Simulation summary

Formula  Symmetry  System  Functional  Result
ordered CdSe0.5Te0.5  R3m  +2% [0001] uniaxial strain, lateral dimensions fixed  CHGNet 0.3.0+D3(BJ) (machine-learned potential)  energy relative to the unstrained structure 2.155 meV atom⁻¹; uniaxial stress σ (positive in tension) 1.072 GPa
Y6Ge3Se2S  C2/m  -0.75% equibiaxial strain in (001)  SevenNet-l3i5 (machine-learned potential)  energy relative to the unstrained structure 0.707 meV atom⁻¹; average of the two in-plane principal stresses (tension taken as positive) -0.602 GPa